Relaxed structures from a DFT study of Re on Mo's site beside O on Se's site in free-standing monolayer 2H-MoSe2

They can include metastable forms and reference structures, such as a clean host or a free molecule. Learned potentials proposed many of the starting structures, and made any amorphous part.

A slab (Mo80OReSe161, net moment 1 μB), relaxed in r2SCAN+rVV10:
243
Lattice="29.733 0 0 -14.8665 25.7495 0 0 0 19" pbc="T T F"
Se 0 1.973 7.666
Se 3.292 1.931 7.894
Se 26.441 1.931 7.894
Se -1.666 4.791 7.897
Se 1.666 4.791 7.897
Se 0 7.654 7.941
Se -13.282 24.78 7.936
Se -9.931 24.793 7.937
Se 9.931 24.793 7.937
Se 13.282 24.78 7.936
Se 6.596 1.913 7.963
Se 9.904 1.911 7.993
Se 13.212 1.91 8.007
Se 16.521 1.91 8.007
Se 19.829 1.911 7.993
Se 23.137 1.913 7.963
Se 4.961 4.781 7.951
Se 8.259 4.771 7.988
Se 11.562 4.769 8.007
Se 14.866 4.769 8.013
Se 18.171 4.769 8.007
Se 21.474 4.771 7.988
Se 24.772 4.781 7.951
Se -3.308 7.64 7.965
Se 3.308 7.64 7.965
Se 6.61 7.635 7.99
Se 9.911 7.63 8.008
Se 13.215 7.628 8.017
Se 16.518 7.628 8.017
Se 19.821 7.63 8.008
Se 23.123 7.635 7.99
Se -4.957 10.495 7.997
Se -1.654 10.503 7.984
Se 1.654 10.503 7.984
Se 4.958 10.495 7.997
Se 8.26 10.491 8.01
Se 11.563 10.488 8.018
Se 14.866 10.487 8.021
Se 18.17 10.488 8.018
Se 21.473 10.491 8.01
Se 9.91 13.347 8.016
Se 13.214 13.345 8.02
Se 16.519 13.345 8.02
Se 19.823 13.347 8.016
Se -6.608 13.352 8.011
Se -3.305 13.357 8.004
Se 0 13.36 8
Se 3.305 13.357 8.004
Se 6.608 13.352 8.011
Se -8.259 16.209 8.011
Se -4.956 16.214 8.009
Se -1.652 16.218 8.008
Se 1.653 16.218 8.008
Se 4.957 16.214 8.009
Se 8.259 16.209 8.011
Se 11.561 16.202 8.011
Se 14.866 16.201 8.012
Se 18.172 16.202 8.011
Se -9.911 19.064 7.997
Se -6.609 19.072 8.002
Se -3.305 19.077 8.007
Se 0 19.078 8.009
Se 3.305 19.077 8.007
Se 6.609 19.072 8.002
Se 9.911 19.064 7.997
Se 13.21 19.052 7.995
Se 16.523 19.052 7.995
Se -11.564 21.916 7.952
Se -8.266 21.932 7.984
Se -4.959 21.937 7.997
Se -1.653 21.939 8.006
Se 1.653 21.939 8.006
Se 4.959 21.937 7.997
Se 8.266 21.932 7.984
Se 11.564 21.916 7.952
Se 14.866 21.887 7.95
Se -6.618 24.799 7.98
Se -3.309 24.799 8.001
Se 0 24.799 8.006
Se 3.309 24.799 8.001
Se 6.619 24.799 7.98
Re 0 0.255 9.455
Mo -1.545 2.838 9.484
Mo 1.545 2.838 9.484
Mo 3.259 0.025 9.551
Mo 6.57 0.005 9.615
Mo 9.892 0.004 9.647
Mo 19.841 0.004 9.647
Mo 23.163 0.005 9.615
Mo 26.474 0.025 9.551
Mo 4.915 2.87 9.594
Mo 8.236 2.861 9.638
Mo 21.497 2.861 9.638
Mo 24.818 2.87 9.594
Mo -3.292 5.71 9.598
Mo 0 5.714 9.559
Mo 3.292 5.71 9.598
Mo 6.594 5.719 9.635
Mo 23.139 5.719 9.635
Mo -4.947 8.577 9.643
Mo -1.648 8.577 9.621
Mo 1.648 8.577 9.621
Mo 4.947 8.577 9.643
Mo 0 11.443 9.646
Mo -11.562 20.035 9.644
Mo 11.562 20.035 9.644
Mo 14.866 20.013 9.642
Mo 13.23 22.839 9.602
Mo 16.503 22.839 9.602
Mo -9.941 22.9 9.617
Mo -6.622 22.896 9.641
Mo 6.622 22.896 9.642
Mo 9.941 22.9 9.617
Mo 13.209 0.002 9.661
Mo 16.524 0.002 9.661
Mo 11.552 2.86 9.659
Mo 14.866 2.86 9.666
Mo 18.181 2.86 9.659
Mo 9.902 5.718 9.659
Mo 13.212 5.719 9.67
Mo 16.521 5.718 9.67
Mo 19.831 5.718 9.659
Mo 8.253 8.579 9.661
Mo 11.559 8.579 9.672
Mo 14.866 8.579 9.676
Mo 18.174 8.579 9.672
Mo 21.48 8.579 9.661
Mo -6.604 11.441 9.664
Mo -3.301 11.442 9.652
Mo 3.301 11.442 9.652
Mo 6.604 11.441 9.664
Mo 9.908 11.44 9.673
Mo 13.213 11.439 9.678
Mo 16.52 11.439 9.678
Mo 19.825 11.44 9.673
Mo -8.257 14.303 9.671
Mo -4.955 14.306 9.666
Mo -1.651 14.306 9.661
Mo 1.652 14.306 9.661
Mo 4.955 14.306 9.666
Mo 8.257 14.303 9.671
Mo 11.561 14.3 9.674
Mo 14.866 14.3 9.675
Mo 18.172 14.3 9.674
Mo -9.911 17.166 9.665
Mo -6.609 17.169 9.665
Mo -3.305 17.17 9.665
Mo 0 17.17 9.665
Mo 3.305 17.17 9.665
Mo 6.609 17.169 9.665
Mo 9.911 17.166 9.665
Mo 13.213 17.159 9.664
Mo 16.52 17.159 9.664
Mo -8.267 20.031 9.651
Mo -4.962 20.033 9.659
Mo -1.654 20.032 9.664
Mo 1.654 20.032 9.664
Mo 4.962 20.033 9.659
Mo 8.267 20.031 9.651
Mo -3.312 22.893 9.657
Mo 0 22.893 9.662
Mo 3.312 22.893 9.657
O 0 1.982 10.54
Se -13.337 24.893 11.146
Se 13.337 24.893 11.147
Se 3.183 1.923 11.202
Se 26.549 1.923 11.202
Se -1.606 4.694 11.208
Se 1.606 4.694 11.208
Se -9.988 24.827 11.249
Se 9.988 24.827 11.249
Se 6.549 1.91 11.27
Se 9.883 1.908 11.305
Se 13.206 1.907 11.318
Se 16.527 1.907 11.318
Se 19.85 1.908 11.305
Se 23.184 1.91 11.27
Se 4.92 4.754 11.27
Se 8.235 4.76 11.302
Se 11.551 4.763 11.32
Se 14.866 4.764 11.326
Se 18.182 4.763 11.32
Se 21.498 4.76 11.302
Se 24.813 4.754 11.27
Se -3.283 7.6 11.278
Se 0 7.59 11.258
Se 3.283 7.6 11.278
Se 6.59 7.616 11.304
Se 9.899 7.621 11.322
Se 13.211 7.623 11.33
Se 16.522 7.623 11.33
Se 19.834 7.621 11.321
Se 23.143 7.617 11.304
Se -4.945 10.477 11.31
Se -1.647 10.471 11.296
Se 1.647 10.471 11.296
Se 4.945 10.477 11.31
Se 8.25 10.483 11.323
Se 11.558 10.485 11.332
Se 14.866 10.485 11.334
Se 18.175 10.485 11.332
Se 21.483 10.483 11.323
Se -6.602 13.347 11.324
Se -3.3 13.345 11.317
Se 0 13.344 11.313
Se 3.3 13.345 11.317
Se 6.602 13.347 11.324
Se 9.907 13.348 11.33
Se 13.213 13.349 11.333
Se 16.52 13.349 11.333
Se 19.826 13.348 11.33
Se -8.259 16.216 11.324
Se -4.956 16.215 11.322
Se -1.652 16.214 11.321
Se 1.652 16.214 11.321
Se 4.956 16.215 11.322
Se 8.259 16.216 11.324
Se 11.561 16.214 11.326
Se 14.866 16.214 11.325
Se 18.172 16.214 11.325
Se -9.918 19.085 11.311
Se -6.617 19.084 11.315
Se -3.31 19.081 11.319
Se 0 19.08 11.321
Se 3.31 19.081 11.319
Se 6.617 19.084 11.315
Se 9.918 19.085 11.311
Se 13.212 19.079 11.306
Se 16.521 19.079 11.306
Se -4.974 21.947 11.309
Se -1.658 21.943 11.317
Se 1.658 21.943 11.317
Se 4.974 21.947 11.309
Se 14.867 21.937 11.283
Se -11.581 21.959 11.291
Se -8.289 21.957 11.288
Se 8.289 21.957 11.288
Se 11.581 21.959 11.291
Se -6.65 24.809 11.289
Se -3.322 24.802 11.31
Se 0 24.8 11.317
Se 3.322 24.802 11.311
Se 6.65 24.809 11.289

A slab (Mo35OReSe71, charge -1), relaxed in rev-vdW-DF2:
108
Lattice="19.8217 0 0 -9.9108 17.1661 0 0 0 19" pbc="T T F"
Se -0.001 2.01 7.661
Se 3.282 1.933 7.911
Se 16.539 1.934 7.912
Se -1.665 4.809 7.906
Se 1.665 4.81 7.905
Se 0 7.662 7.946
Se -6.598 13.327 7.942
Se 6.599 13.326 7.943
Se -4.98 16.211 7.941
Se 4.981 16.211 7.942
Se 6.596 1.912 7.965
Se 9.911 1.911 7.98
Se 13.226 1.912 7.966
Se 4.954 4.777 7.962
Se 8.258 4.767 7.988
Se 11.563 4.766 7.989
Se 14.867 4.777 7.962
Se -3.304 7.642 7.967
Se 3.304 7.642 7.967
Se 6.605 7.627 7.992
Se 9.911 7.624 7.997
Se 13.217 7.628 7.992
Se -4.955 10.487 7.987
Se -1.653 10.504 7.976
Se 1.653 10.504 7.976
Se 4.955 10.486 7.986
Se 8.252 10.47 7.995
Se 11.569 10.471 7.996
Se 9.91 13.285 7.955
Se -3.31 13.357 7.98
Se 0 13.361 7.974
Se 3.311 13.357 7.98
Se -8.348 16.171 7.972
Se -1.659 16.22 7.972
Se 1.659 16.22 7.972
Se 8.351 16.174 7.973
Re 0.002 0.327 9.469
Mo -1.531 2.864 9.514
Mo 1.53 2.865 9.512
Mo 3.258 0.019 9.573
Mo 6.578 0.005 9.629
Mo 9.911 0.006 9.646
Mo 13.244 0.005 9.629
Mo 16.565 0.021 9.573
Mo 4.919 2.863 9.619
Mo 8.247 2.853 9.65
Mo 11.574 2.853 9.65
Mo 14.902 2.864 9.619
Mo -3.289 5.723 9.624
Mo 0 5.73 9.585
Mo 3.288 5.724 9.623
Mo -1.65 8.586 9.638
Mo 1.65 8.585 9.638
Mo 0 11.456 9.647
Mo 8.259 14.2 9.628
Mo 11.563 14.199 9.628
Mo -4.986 14.312 9.633
Mo -1.653 14.314 9.644
Mo 1.654 14.314 9.644
Mo 4.986 14.312 9.633
Mo 6.596 5.713 9.653
Mo 9.911 5.716 9.664
Mo 13.225 5.714 9.653
Mo -4.941 8.576 9.657
Mo 4.942 8.576 9.657
Mo 8.256 8.569 9.668
Mo 11.566 8.57 9.668
Mo -3.304 11.448 9.651
Mo 3.304 11.447 9.651
Mo 9.91 11.417 9.663
Mo -6.595 11.455 9.658
Mo 6.595 11.453 9.658
O -0.001 2.029 10.61
Se 3.18 1.923 11.236
Se 16.641 1.923 11.237
Se -8.402 16.286 11.154
Se 8.404 16.289 11.154
Se 6.561 1.905 11.302
Se 9.911 1.905 11.319
Se 13.26 1.906 11.302
Se -1.609 4.716 11.255
Se 1.609 4.715 11.255
Se 4.921 4.754 11.304
Se 8.247 4.756 11.326
Se 11.574 4.756 11.326
Se 14.9 4.754 11.305
Se -3.283 7.613 11.315
Se 0 7.608 11.295
Se 3.283 7.613 11.315
Se 6.593 7.617 11.33
Se 9.911 7.62 11.339
Se 13.229 7.618 11.33
Se -4.948 10.489 11.327
Se -1.649 10.492 11.316
Se 1.648 10.492 11.316
Se 4.948 10.489 11.327
Se 8.246 10.481 11.332
Se 11.574 10.482 11.332
Se 9.91 13.326 11.328
Se -6.605 13.361 11.339
Se -3.32 13.371 11.306
Se 0 13.365 11.317
Se 3.32 13.371 11.306
Se 6.606 13.361 11.338
Se -5.029 16.242 11.279
Se -1.674 16.225 11.308
Se 1.674 16.225 11.308
Se 5.03 16.243 11.279

A slab (Mo80OReSe161, charge -1), relaxed in r2SCAN+rVV10:
243
Lattice="29.733 0 0 -14.8665 25.7495 0 0 0 19" pbc="T T F"
Se 0 2.014 7.655
Se 3.278 1.935 7.904
Se 26.454 1.935 7.905
Se -1.666 4.814 7.901
Se 1.665 4.814 7.9
Se 0 7.67 7.948
Se -9.943 24.79 7.942
Se 9.943 24.791 7.943
Se 6.589 1.911 7.969
Se 9.901 1.909 7.999
Se 13.212 1.909 8.013
Se 16.521 1.909 8.013
Se 19.832 1.909 8
Se 23.144 1.911 7.97
Se 4.954 4.782 7.96
Se 8.255 4.77 7.996
Se 11.56 4.768 8.015
Se 14.867 4.768 8.021
Se 18.173 4.768 8.015
Se 21.478 4.77 7.996
Se 24.779 4.782 7.96
Se 6.607 7.637 7.999
Se 9.909 7.63 8.018
Se 13.214 7.628 8.027
Se 16.519 7.628 8.027
Se 19.824 7.63 8.018
Se 23.126 7.637 8
Se -3.308 7.652 7.972
Se 3.307 7.652 7.972
Se -4.957 10.501 8.007
Se -1.654 10.513 7.992
Se 1.654 10.513 7.992
Se 4.957 10.501 8.007
Se 8.258 10.492 8.021
Se 11.561 10.487 8.03
Se 14.866 10.486 8.033
Se 18.172 10.487 8.03
Se 21.475 10.492 8.021
Se 9.908 13.346 8.029
Se 13.213 13.344 8.033
Se 16.52 13.344 8.033
Se 19.825 13.346 8.029
Se -6.606 13.353 8.023
Se -3.304 13.363 8.015
Se 0 13.367 8.01
Se 3.304 13.363 8.015
Se 6.606 13.353 8.023
Se -8.254 16.206 8.023
Se -4.954 16.215 8.02
Se -1.652 16.221 8.019
Se 1.652 16.221 8.019
Se 4.954 16.215 8.021
Se 8.254 16.206 8.023
Se 11.558 16.199 8.025
Se 14.866 16.198 8.026
Se 18.175 16.199 8.025
Se 13.205 19.045 8.011
Se 16.528 19.045 8.011
Se -9.904 19.057 8.007
Se -6.606 19.07 8.012
Se -3.304 19.076 8.017
Se 0 19.079 8.018
Se 3.304 19.076 8.017
Se 6.606 19.07 8.012
Se 9.904 19.057 8.007
Se -11.554 21.901 7.95
Se -8.266 21.93 7.994
Se -4.958 21.935 8.004
Se -1.653 21.938 8.013
Se 1.653 21.938 8.013
Se 4.959 21.935 8.004
Se 8.266 21.93 7.995
Se 11.554 21.901 7.95
Se 14.866 21.865 7.959
Se -13.312 24.759 7.968
Se -6.623 24.797 7.986
Se -3.311 24.798 8.007
Se 0 24.799 8.013
Se 3.311 24.798 8.007
Se 6.623 24.797 7.986
Se 13.312 24.759 7.969
Re 0.001 0.336 9.445
Mo -1.53 2.869 9.49
Mo 1.53 2.869 9.49
Mo 3.249 0.023 9.554
Mo 6.565 0.003 9.619
Mo 23.168 0.003 9.62
Mo 26.484 0.023 9.554
Mo 4.91 2.868 9.601
Mo 8.233 2.859 9.644
Mo 21.5 2.859 9.644
Mo 24.823 2.868 9.601
Mo -3.289 5.726 9.606
Mo 0 5.733 9.566
Mo 3.289 5.725 9.605
Mo 6.592 5.719 9.642
Mo 23.141 5.719 9.643
Mo -1.65 8.59 9.629
Mo 1.65 8.59 9.629
Mo 13.217 22.783 9.613
Mo 16.516 22.784 9.613
Mo -9.945 22.894 9.623
Mo -6.619 22.895 9.648
Mo 6.619 22.896 9.648
Mo 9.945 22.894 9.624
Mo 9.89 0.003 9.652
Mo 13.208 0.002 9.666
Mo 16.525 0.001 9.667
Mo 19.843 0.003 9.653
Mo 11.551 2.858 9.665
Mo 14.866 2.858 9.672
Mo 18.182 2.858 9.665
Mo 9.899 5.717 9.666
Mo 13.211 5.717 9.678
Mo 16.522 5.717 9.678
Mo 19.834 5.717 9.667
Mo -4.946 8.583 9.651
Mo 4.946 8.583 9.651
Mo 8.251 8.579 9.67
Mo 11.557 8.577 9.682
Mo 14.866 8.576 9.687
Mo 18.176 8.577 9.683
Mo 21.482 8.579 9.671
Mo -6.602 11.443 9.675
Mo -3.301 11.449 9.663
Mo 3.301 11.449 9.662
Mo 6.602 11.443 9.675
Mo 9.906 11.439 9.685
Mo 13.212 11.436 9.69
Mo 16.52 11.436 9.69
Mo 19.827 11.439 9.685
Mo 0 11.452 9.656
Mo -8.254 14.302 9.683
Mo -4.953 14.308 9.677
Mo -1.651 14.311 9.672
Mo 1.651 14.311 9.672
Mo 4.953 14.308 9.677
Mo 8.254 14.302 9.683
Mo 11.558 14.297 9.687
Mo 14.866 14.297 9.688
Mo 18.175 14.297 9.687
Mo -9.903 17.161 9.677
Mo -6.604 17.168 9.676
Mo -3.303 17.171 9.676
Mo 0 17.172 9.676
Mo 3.303 17.171 9.676
Mo 6.604 17.168 9.677
Mo 9.903 17.161 9.677
Mo 13.211 17.152 9.677
Mo 16.522 17.152 9.677
Mo -11.546 20.031 9.655
Mo -8.262 20.026 9.66
Mo -4.959 20.033 9.668
Mo -1.653 20.033 9.673
Mo 1.653 20.033 9.673
Mo 4.959 20.033 9.668
Mo 8.262 20.026 9.66
Mo 11.546 20.031 9.655
Mo 14.866 20 9.656
Mo -3.311 22.892 9.664
Mo 0 22.892 9.669
Mo 3.311 22.892 9.664
O 0 2.04 10.572
Se -13.367 24.879 11.118
Se 13.368 24.879 11.118
Se 3.17 1.925 11.202
Se 26.563 1.925 11.203
Se -1.607 4.716 11.219
Se 1.607 4.716 11.219
Se 6.543 1.907 11.274
Se 9.88 1.906 11.309
Se 13.205 1.905 11.324
Se 16.528 1.905 11.324
Se 19.852 1.906 11.31
Se 23.19 1.907 11.275
Se 4.914 4.755 11.274
Se 8.23 4.757 11.307
Se 11.548 4.76 11.326
Se 14.866 4.761 11.332
Se 18.185 4.76 11.326
Se 21.503 4.757 11.308
Se 24.819 4.755 11.275
Se -3.283 7.61 11.287
Se 0 7.604 11.266
Se 3.283 7.61 11.287
Se 6.587 7.616 11.311
Se 9.896 7.618 11.33
Se 13.209 7.62 11.339
Se 16.524 7.62 11.339
Se 19.837 7.618 11.33
Se 23.146 7.616 11.311
Se -4.943 10.481 11.32
Se -1.646 10.48 11.306
Se 1.646 10.48 11.306
Se 4.943 10.481 11.32
Se 8.248 10.481 11.334
Se 11.556 10.482 11.342
Se 14.866 10.483 11.345
Se 18.177 10.482 11.342
Se 21.485 10.481 11.334
Se -6.599 13.348 11.336
Se -3.299 13.35 11.328
Se 0 13.349 11.324
Se 3.299 13.349 11.328
Se 6.599 13.348 11.336
Se 9.904 13.347 11.342
Se 13.212 13.347 11.345
Se 16.521 13.347 11.345
Se 19.829 13.347 11.342
Se -8.253 16.214 11.336
Se -4.953 16.217 11.334
Se -1.651 16.217 11.332
Se 1.651 16.217 11.332
Se 4.953 16.217 11.334
Se 8.253 16.214 11.337
Se 11.557 16.211 11.337
Se 14.866 16.212 11.338
Se 18.176 16.212 11.337
Se -9.909 19.08 11.322
Se -6.613 19.085 11.325
Se -3.308 19.083 11.328
Se 0 19.082 11.331
Se 3.308 19.083 11.329
Se 6.613 19.085 11.326
Se 9.909 19.08 11.323
Se 13.204 19.073 11.316
Se 16.529 19.073 11.315
Se -11.568 21.947 11.31
Se -4.973 21.947 11.316
Se -1.658 21.944 11.325
Se 1.658 21.944 11.325
Se 4.973 21.947 11.316
Se 11.568 21.947 11.311
Se 14.866 21.917 11.298
Se -8.288 21.957 11.292
Se 8.288 21.957 11.293
Se -10.001 24.828 11.251
Se -6.653 24.809 11.294
Se -3.324 24.802 11.315
Se 0 24.801 11.323
Se 3.324 24.802 11.316
Se 6.653 24.809 11.294
Se 10.001 24.828 11.251
